WC run on ZrNbSi4 (space group C2/m, #12) finished: DOS within ~0.4 eV of EF = 0.397 states/eV per atom
rSCAN run on In3Al3N4As2 (space group P3m1, #156) finished: DOS within ~0.4 eV of EF = 0.053 states/eV per atom
r²SCAN+rVV10 run on ReSeTe (space group Pm, #6) finished: DOS within ~0.4 eV of EF = 0.418 states/eV per atom
optB88-vdW run on TiSn3S4Te4 (space group C2/m, #12), +1.8% shear strain between [100] and [010] finished: DOS within ~0.4 eV of EF = 0.416 states/eV per atom, energy relative to the unstrained structure = 0.586 meV per atom, stress in shear = 0.354 GPa